Calculated properties

According to HISS, a Ba-on-Sr substitution in LiSr3IrO6 (lithium strontium iridium oxide) [R-3c] (on 1 of 12 sublattice sites) has a D(E) averaged from about 0.4 eV below to about 0.4 eV above E_F of 0.000 states/eV per atom, a total spin magnetic moment of the cell of 8 μB and a highest spin magnetic moment among all atomic sites of 1.092 μB.